Simulation summary

Crystal & System & Theory & Remark & Cu–C distance in the transition state, breaking bond [angstrom] & net atomic Bader charges summed over the adsorbate in the transition state [e] & Zero-point energy correction to the forward activation energy [eV] \\
\hline
reaction Cu(cyclo[CCH2CH2CHCHCH2CH2CH])(hfac)* → Cu(hfac)* + cyclo[CCH2CH2CHCHCH2CH2CH]* on Al/Cu-terminated θ-CuAl2(101) & hfac: hexafluoroacetylacetonate & rev-vdW-DF2 & the saddle has no imaginary mode on a rigid slab; the barrier may be too low, as DFT didn't follow the whole path & 2.32 & -2.66 & -0.02 \\
the reaction Cu(cyclo[CH2CH2CHCHCH2CHCHCH])* → Cu* + cyclo[CH2CH2CHCHCH2CHCHCH]* on Al/Cu-terminated η2-CuAl(001) (axes b < c < a) & - & rev-vdW-DF2 & the saddle has no imaginary mode on a rigid slab & 2.22 & -2.05 & -0.05 \\